DFT results

In2Al3Sb5 in I-4m2, (100) surface, 4.5 Å film by MGGAC → calculated Eg (direct) 1.993 eV
Mg2NbIr in F-43m by r2SCAN+rVV10 → calculated Eg (direct) 0.661 eV
4H-silver iodide, 2D sheet, number of layers: 3 by HISS → calculated Eg (direct) 3.188 eV, hole eff. mass (directional harmonic avg.) 0.675 m₀ [experiment: bulk AgI (wurtzite, P63mc): band gap = 2.8 eV (300 K)]
InAgBaP₂ in C2/m, monoclinic by HSE06 hybrid DFT → calculated Eg (direct) 0.798 eV
(0 1 0)-oriented Hg₃S₂Te surface in Cc, monoclinic, 13.0 Å thick film by HSE06 hybrid DFT → calculated Eg (direct) 1.052 eV
(0 1 0)-oriented LuSeO₃F surface in P2₁/m, monoclinic, 13.8 Å thick film by r2SCAN meta-GGA → calculated Eg (direct) 4.394 eV
AgCuGeSe3 in Cc by r2SCAN+D3(BJ) (remark: doubtful: the gap is so narrow that the bands may be crossed or inverted) → calculated Eg (direct) 0.149 eV
(1 1 0)-oriented Pd₂Sr₃As₃ surface in Cmcm, orthorhombic, 8.1 Å thick film by HSE06 hybrid DFT (remark: doubtful: the gap is so narrow that the bands may be crossed or inverted) → calculated Eg (direct) 0.098 eV